Computed values

Compound; Space group; Theory; Average nearest-neighbor distance around Ge (CN = 6) [Å]; Average nearest-neighbor distance around Si (CN = 6) [Å]
Co4Si3Ge; Cm; r2SCAN meta-GGA; 2.409; 2.328